Task: estimate the hybrid DFT (HSE06) result for Bi₂TeO₆ (Cmce).
Answer: calculated lowest direct bandgap 2.815 eV and median optical excitation energy 8.289 eV

Task: estimate the DFT (r2SCAN) result for MnFe5PtPd (Amm2).
Answer: electronic density of states near the Fermi level (within about 0.2 eV) 0.589 states/eV per atom, spin polarisation of the electronic states near the Fermi level -53.70 % and maximum site-projected spin moment 3.574 μ_B

Task: estimate the HSE12s result for ordered Ba₀.₂₅Ca₀.₇₅O (Cmmm) (at 3 GPa).
Answer: calculated lowest direct bandgap 4.553 eV

Task: estimate the DFT (r2SCAN) result for GaInTi₄C₂ (R3̄m).
Answer: volume per atom 14 Å3/atom

Task: estimate the hybrid DFT (HSE06) result for InCu₃BaS₄ (Ama2).
Answer: strong-absorption edge at α = 10 × 10⁴ cm⁻¹ 2.990 eV, reflectivity at 589 nm 22.31 %, 589 nm refractive index 2.790, absorption index k at 589 nm 0.007, 193 nm refractive index 2.552 and absorption index k at 193 nm 1.443

Q: What does DFT (r2SCAN) give for InBiSb₂Te₆ (Imm2)?
A: The volume per atom is 32 Å3/atom.

Q: What does PET-OMAD-S (machine-learned potential) give for AlGa₃BN₅ (R3m)?
A: The minimum optical phonon frequency ω_min at the Γ point (imaginary modes negative) is 88.10 cm^-1.

Task: estimate the SevenNet-l3i5+D3(BJ) (machine-learned potential) result for ThOI2 (R3m).
Answer: minimum optical phonon frequency ω_min at the Γ point (imaginary modes negative) 61.13 cm^-1

Task: estimate the rev-vdW-DF2 result for Sn₄H₈N₂S₂ (C2/c).
Answer: formation energy from the elements 0.2 eV/atom

Q: What does DFT (PBEsol) give for AlCr₆P (Pm3̄) (remark: without LO-TO splitting)?
A: The top zone-centre optical mode is 440 cm^-1.

Task: estimate the DFT (r2SCAN) result for Zr₂AlKO₆ (Pmmm).
Answer: calculated lowest direct bandgap 2.903 eV

Task: estimate the DFT (PBEsol) result for hexagonal lithium peroxide (P6₃/mmc) (-0.75% uniaxial strain along [1-100]).
Answer: median optical excitation energy 9.282 eV, strain energy per atom 0.300 meV/atom and uniaxial stress (+ tensile, − compressive) -1.165 GPa